DFT results

With r²SCAN0, we obtain for MgSnTa2O8 (space group Amm2, orthorhombic) (biaxially strained by +1% in the (010) plane) a calculated lowest direct band-gap energy E_dir of 4.954 eV.

Calculations on Sc2InAlO6 (space group R3, rhombohedral) (in the unit cell of Sc2GaAlO6) with DFT-PBE yield a calculated lowest direct band-gap energy E_dir of 4.200 eV.

Calculations on SnSi2O6 (space group C2, monoclinic) (+3% axial strain in the [100] direction) with DFT-HSE06 yield a calculated lowest direct band-gap energy E_dir of 5.440 eV.

With HSE06@PBE, we obtain for lithium arsenide (space group P63/mmc, hexagonal) (in the unit cell of Li3Sb) a calculated lowest direct band-gap energy E_dir of 1.630 eV.